Computed values

r²SCAN gives Pd_{i} diffusion in hexagonal lanthanum(III) oxide [P-3m1] (path: the lowest for long-range travel within one plane, charge +2) (remark: a rival form or path lies close; not checked against measurements) a migration barrier at a hydrostatic volumetric strain of -1.5% of 1.823 eV, a migration barrier at a hydrostatic volumetric strain of +1.5% of 1.661 eV, a migration energy at -2% biaxial strain in the (001) plane of 1.578 eV, a migration energy at +2% biaxial strain in the (001) plane of 1.834 eV, a diffusion barrier for the most favourable orientation under uniaxial [100] loading, strain -1% of 1.739 eV and a diffusion barrier for the most favourable orientation under uniaxial [100] loading, strain +1% of 1.737 eV.
r²SCAN gives S_{i} diffusion in CuAu-I ordered In0.5Ga0.5As [P-4m2] (an ordered alloy, path: the lowest for long-range travel within one plane, charge 0) (remark: a rival form or path lies close; not checked against measurements) a migration barrier at a hydrostatic volumetric strain of -1.5% of 0.885 eV, a migration barrier at a hydrostatic volumetric strain of +1.5% of 0.850 eV, a migration energy at -2% biaxial strain in the (001) plane of 1.010 eV, a migration energy at +2% biaxial strain in the (001) plane of 0.720 eV, an activation energy for migration in the most favorable orientation, uniaxially stressed to -1% strain along [100] in tetragonal-cell indexing of 0.903 eV and an activation energy for migration in the most favorable orientation, uniaxially stressed to +1% strain along [100] in tetragonal-cell indexing of 0.836 eV.
r²SCAN gives Fe migration by the vacancy mechanism in θ-Al2O3 [C2/m] (path: the lowest for long-range travel along one line, on Al's site, paired with a vacancy of Al, charge -3) (remark: a rival form or path lies close; the supercell may bias an open shell's anisotropy; not checked against measurements) a migration barrier at a hydrostatic volumetric strain of -1.5% of 2.490 eV, a migration barrier at a hydrostatic volumetric strain of +1.5% of 2.582 eV, a migration energy at -2% biaxial strain in the (001) plane of 2.527 eV, a migration energy at +2% biaxial strain in the (001) plane of 2.522 eV, a migration energy at -1% strain under uniaxial stress along [100] of 2.543 eV and a migration energy at +1% strain under uniaxial stress along [100] of 2.540 eV.
r²SCAN predicts that diffusion of Y-site La via Y vacancies in cubic yttrium(III) oxide [Ia-3] (path: the lowest for long-range travel, charge -3) (remark: a rival form or path lies close; not checked against measurements) has a migration barrier at a hydrostatic volumetric strain of -1.5% of 2.762 eV, a migration barrier at a hydrostatic volumetric strain of +1.5% of 2.784 eV, an activation energy for migration in the most favorable orientation, (001) biaxial strain of -2% of 2.531 eV, an activation energy for migration in the most favorable orientation, (001) biaxial strain of +2% of 2.521 eV, a diffusion barrier for the most favourable orientation under uniaxial [110] loading, strain -1% of 2.760 eV and a diffusion barrier for the most favourable orientation under uniaxial [110] loading, strain +1% of 2.682 eV.
r²SCAN predicts that Zn_{i} diffusion in GaP (gallium(III) phosphide) (path: the lowest for long-range travel, charge 0) (remark: a rival form or path lies close; not checked against measurements) has a migration barrier at a hydrostatic volumetric strain of -1.5% of 1.079 eV, a migration barrier at a hydrostatic volumetric strain of +1.5% of 1.095 eV, an activation energy for migration in the most favorable orientation, (001) biaxial strain of -2% of 0.947 eV, an activation energy for migration in the most favorable orientation, (001) biaxial strain of +2% of 1.018 eV, a diffusion barrier for the most favourable orientation under uniaxial [110] loading, strain -1% of 1.046 eV and a diffusion barrier for the most favourable orientation under uniaxial [110] loading, strain +1% of 1.074 eV.
r²SCAN gives Br_{i} diffusion in rhombohedral lanthanum aluminum oxide (path: the lowest for long-range travel, charge -1) (remark: rough, as the host's stress is far from linear; a rival form or path lies close; an unconfirmed saddle; not checked against measurements) a migration barrier at a hydrostatic volumetric strain of -1.5% of 1.504 eV, a migration barrier at a hydrostatic volumetric strain of +1.5% of 1.472 eV and a migration energy at +2% biaxial strain in the (001) plane of 1.583 eV.
RPBE predicts that He_{i} diffusion in Ni (nickel) (path: the lowest for long-range travel) (remark: this method missed its lab check) has a migration barrier at a hydrostatic volumetric strain of -1.5% of 0.111 eV, a migration barrier at a hydrostatic volumetric strain of +1.5% of 0.119 eV, an activation energy for migration in the most favorable orientation, (111) biaxial strain of -2% of 0.098 eV, a diffusion barrier for the most favourable orientation under uniaxial [100] loading, strain -1% of 0.113 eV and a diffusion barrier for the most favourable orientation under uniaxial [100] loading, strain +1% of 0.115 eV.
r²SCAN gives Co_{i} diffusion in HfO2 (hafnium dioxide) [Pca21] (path: the lowest for long-range travel along one line, charge 0) (remark: the supercell may bias an open shell's anisotropy; a doubtful electronic state; not checked against measurements) a migration barrier at a hydrostatic volumetric strain of -1.5% of 1.683 eV, a migration barrier at a hydrostatic volumetric strain of +1.5% of 1.476 eV, a migration energy at -2% biaxial strain in the (001) plane of 1.809 eV, a migration energy at +2% biaxial strain in the (001) plane of 1.339 eV, a migration energy at -1% strain under uniaxial stress along [100] of 1.642 eV and a migration energy at +1% strain under uniaxial stress along [100] of 1.526 eV.
r²SCAN predicts that Ge_{i} diffusion in cubic boron monoarsenide (path: the lowest for long-range travel, charge 0) (remark: not checked against measurements) has a migration barrier at a hydrostatic volumetric strain of -1.5% of 1.976 eV, a migration barrier at a hydrostatic volumetric strain of +1.5% of 2.060 eV, an activation energy for migration in the most favorable orientation, (001) biaxial strain of -2% of 2.097 eV, an activation energy for migration in the most favorable orientation, (001) biaxial strain of +2% of 2.131 eV and a diffusion barrier for the most favourable orientation under uniaxial [110] loading, strain -1% of 2.008 eV.
r²SCAN predicts that Pt_{i} diffusion in hexagonal germanium oxide (path: the lowest for long-range travel along one line, charge 0) (remark: a rival form or path lies close; not checked against measurements) has a migration barrier at a hydrostatic volumetric strain of -1.5% of 0.721 eV, a migration barrier at a hydrostatic volumetric strain of +1.5% of 0.689 eV, a migration energy at -2% biaxial strain in the (001) plane of 0.790 eV, a migration energy at +2% biaxial strain in the (001) plane of 0.613 eV, a diffusion barrier for the most favourable orientation under uniaxial [100] loading, strain -1% of 0.718 eV and a diffusion barrier for the most favourable orientation under uniaxial [100] loading, strain +1% of 0.680 eV.